5-layer stack of BN in Ab Bc Cb Ac Ca stacking, atomic planes listed from the bottom, A/B/C for anions and a/b/c for cations / r2SCAN+rVV10 (remark: not checked against measurements) / interlayer binding energy (per interface): 21.42 meV/Å² / electrostatic potential step (vacuum above minus below): -5.2 mV / out-of-plane 2D polarization (positive upward): -0.046 pC/m
a parallel bilayer of MoSe2 sliding from AbA BcB to AbA CaC stacking, at -4% biaxial strain, sites lettered from the bottom, anions in capitals / optB86b-vdW (remark: not checked against measurements; sensitive to the choice of valence shells) / interlayer binding energy: 25.33 meV/Å² / sliding barrier: 13.60 meV per unit cell / sliding barrier per area: 1.573 meV/Å² / peak interlayer shear stress: 437 MPa
5-layer stack of WSe2 in AbA BcB CaC AbA CaC stacking, atomic planes listed from the bottom, A/B/C for anions and a/b/c for cations / r2SCAN+rVV10 (remark: not checked against measurements) / interlayer binding energy (per interface): 21.88 meV/Å²
a 5-layer stack of MoS2 in AbA BaB CbC BcB CbC stacking, sites lettered from the bottom, anions in capitals / r2SCAN+rVV10 (remark: not checked against measurements) / interlayer binding energy (per interface): 22.30 meV/Å² / electrostatic potential step (vacuum above minus below): 56.9 mV / out-of-plane 2D polarization (positive upward): 0.504 pC/m
MoS2 monolayer on a polar single-layer CuBiP2S6 substrate, 2×2 on 1×1 unit cells, mismatch taken up by the polar layer, its dipole directed away from MoS2, which is on the side opposite the Cu atoms / rev-vdW-DF2 (remark: not checked against measurements) / interlayer binding energy: 16.94 meV/Å² / interlayer spacing between the facing atomic planes: 3.230 Å / electrostatic potential step (vacuum above minus below): -0.350 V
a bilayer of H-WSTe (Te-W-S from the bottom) on WSe2 sliding from AbA BaB to AbA CbC stacking, sites lettered from the bottom, anions in capitals, strained to a common lattice / rev-vdW-DF2 (remark: not checked against measurements; sensitive to the choice of valence shells) / interlayer binding energy (in AbA BaB stacking): 24.31 meV/Å² / sliding barrier (out of AbA BaB stacking): 42.24 meV per unit cell / sliding barrier per area (out of AbA BaB stacking): 4.420 meV/Å² / sliding barrier (out of AbA CbC stacking): 0.91 meV per unit cell / peak interlayer shear stress (out of AbA BaB stacking): 812 MPa
an antiparallel bilayer of H-WTe2 on H-MoTe2 sliding from AbA BaB to AbA CbC stacking, sites lettered from the bottom, anions in capitals, strained to a common lattice / LDA (remark: not checked against measurements; the LDA lacks long-range dispersion) / interlayer binding energy (in AbA BaB stacking): 15.71 meV/Å²
a parallel bilayer of PtSe2 on ZrS2 sliding from AbC AbC to AbC BcA stacking, sites lettered from the bottom, anions in capitals, strained to a common lattice / rev-vdW-DF2 (remark: not checked against measurements; sensitive to the choice of valence shells) / interlayer binding energy (in AbC AbC stacking): 20.14 meV/Å² / sliding barrier (out of AbC AbC stacking): 31.96 meV per unit cell / sliding barrier per area (out of AbC AbC stacking): 2.717 meV/Å² / sliding barrier (out of AbC BcA stacking): 6.64 meV per unit cell / peak interlayer shear stress (out of AbC AbC stacking): 555 MPa
parallel-stacked bilayer WS2 along the AbA BcB → AbA CaC sliding path, under +1% biaxial strain, stacking listed bottom to top, anions in uppercase / rev-vdW-DF2 (remark: not checked against measurements; sensitive to the choice of valence shells) / interlayer binding energy: 22.08 meV/Å² / sliding barrier: 15.94 meV per unit cell / sliding barrier per area: 1.796 meV/Å² / peak interlayer shear stress: 493 MPa
antiparallel bilayer of GaS on H-MoTe2 sliding from AbA BaaB to AbA CbbC stacking, stacking written from the bottom layer up, anion sites capitalized, lattice mismatch fully accommodated by strain / rev-vdW-DF2 (remark: not checked against measurements; sensitive to the choice of valence shells) / interlayer binding energy (in AbA BaaB stacking): 18.66 meV/Å² / sliding barrier (out of AbA BaaB stacking): 20.72 meV per unit cell / sliding barrier per area (out of AbA BaaB stacking): 1.886 meV/Å² / sliding barrier (out of AbA CbbC stacking): 8.28 meV per unit cell / peak interlayer shear stress (out of AbA BaaB stacking): 397 MPa
R-stacked bilayer H-MoTe2 along the AbA BcB → AbA CaC sliding path, atomic planes listed from the bottom, A/B/C for anions and a/b/c for cations / optB86b-vdW (remark: not checked against measurements; sensitive to the choice of valence shells) / interlayer binding energy: 24.70 meV/Å² / sliding barrier: 22.09 meV per unit cell / sliding barrier per area: 2.060 meV/Å² / peak interlayer shear stress: 516 MPa
stack of α-In2Se3-type Ga2Se3 (fourfold side down), α-In2Se3-type Ga2Se3 (fourfold side down) and α-In2Se3-type Ga2Se3 (fourfold side up) (bottom to top) in AbBcA BcCaB CbAaC stacking, atomic planes listed from the bottom, A/B/C for anions and a/b/c for cations / optB86b-vdW (remark: not checked against measurements; rough, as the gap is nearly or fully closed) / interlayer binding energy (per interface): 20.34 meV/Å² / electrostatic potential step (vacuum above minus below): -825.2 mV / out-of-plane 2D polarization (positive upward): -7.306 pC/m
bilayer of α-In2Se3-type In2S3 (fourfold side up) on α-In2Se3-type In2S3 (fourfold side down) sliding from AbBcA BaCcB to AbBcA CbAaC stacking, atomic planes listed from the bottom, A/B/C for anions and a/b/c for cations / LDA (remark: not checked against measurements; a layer's own planes slip at some shifts, so it may keep its form only by symmetry; the LDA lacks long-range dispersion) / interlayer binding energy: 10.14 meV/Å²
α-In2Se3 bilayer whose upper layer (4-fold side up) shifts laterally from BaCcB to CbAaC over an AbBcA lower layer (4-fold side down), atomic planes listed from the bottom, A/B/C for anions and a/b/c for cations / LDA (remark: not checked against measurements; a layer's own planes slip at some shifts, so it may keep its form only by symmetry; the LDA lacks long-range dispersion) / interlayer binding energy: 11.53 meV/Å²
monolayer H-MoTe2 on a polar monolayer of α-In2Se3, 2×2 on √3×√3 cells, rotated by 30°, the polar layer strained to fit, the polar layer's dipole away from H-MoTe2, which lies on its sixfold side / optB86b-vdW (remark: not checked against measurements; rough, as the gap is nearly or fully closed) / interlayer binding energy: 19.48 meV/Å² / interlayer spacing between the facing atomic planes: 3.480 Å
5-layer stack of GaS in AbbA CaaC AbbA CaaC AbbA stacking, atomic planes listed from the bottom, A/B/C for anions and a/b/c for cations / LDA (remark: not checked against measurements; the LDA lacks long-range dispersion) / interlayer binding energy (per interface): 8.46 meV/Å²
a parallel bilayer of SnS2 sliding from AbC AbC to AbC BcA stacking, sites lettered from the bottom, anions in capitals / r2SCAN+rVV10 (remark: not checked against measurements) / interlayer binding energy (in AbC AbC stacking): 15.48 meV/Å² / sliding barrier (out of AbC AbC stacking): 19.02 meV per unit cell / sliding barrier per area (out of AbC AbC stacking): 1.644 meV/Å² / sliding barrier (out of AbC BcA stacking): 11.81 meV per unit cell / peak interlayer shear stress (out of AbC AbC stacking): 366 MPa
bilayer of PtSSe (S-Pt-Se from the bottom) on H-MoTe2 sliding from AbA BaC to AbA CbA stacking, stacking written from the bottom layer up, anion sites capitalized, lattice mismatch fully accommodated by strain / rev-vdW-DF2 (remark: not checked against measurements; sensitive to the choice of valence shells) / interlayer binding energy (in AbA CbA stacking): 22.17 meV/Å² / sliding barrier (out of AbA CbA stacking): 24.31 meV per unit cell / sliding barrier per area (out of AbA CbA stacking): 2.199 meV/Å² / sliding barrier (out of AbA BaC stacking): 23.68 meV per unit cell / peak interlayer shear stress (out of AbA CbA stacking): 593 MPa
monolayer HfSe2 on a polar monolayer of CuInP2Se6, √3×√3 on 1×1 cells, rotated by 30°, the polar layer strained to fit, the polar layer's dipole away from HfSe2, which lies on its side without the Cu / r2SCAN+rVV10 (remark: not checked against measurements) / interlayer binding energy: 16.54 meV/Å² / interlayer spacing between the facing atomic planes: 3.200 Å / electrostatic potential step (vacuum above minus below): -0.409 V / electron transfer from the polar layer to HfSe2: 1.05 ×10¹² cm⁻²